formula	symmetry	case	theory	softest optical mode frequency at q = 0 (negative if unstable) [cm^-1]
Ir₂La	Fd3̄m, #227	-	hybrid DFT (HSE06)	61.10
Al₂RhNi	R3m, #160	on the lattice of NiAgAl2	DFT (r2SCAN)	69.88